Calculated properties

one Mn adatom on free-standing monolayer h-BN with a tetravacancy (one N and its three neighbours removed) whose 6 rim atoms each hold one H by rev-vdW-DF2 on r2SCAN+rVV10 geometries (remark: not checked against measurements) → barrier to pass through the sheet from where it lands 1.06 eV
bare W(110) vs. a-SiO2 (4.1 OH/nm²), initial uptake of triethylaluminium after the inhibitor (dimethylamino)trimethylsilane (100 Pa; a full layer wherever it stays), p_precursor = 10 Pa by transition-state theory on rev-vdW-DF2//r2SCAN+rVV10 (no better than guessing on published processes) (remark: this method missed its lab check on sticking probabilities; first steps on ideal surfaces, not a film's selectivity; one patch of a glass that a learned potential made; the slab has a lower form; this approach missed its lab check on selectivity; uptake on SiO2 may be too high; uptake on W(110) is rough) → log10 of the uptake rate on W(110) over that on SiO2 (150 °C) 13.2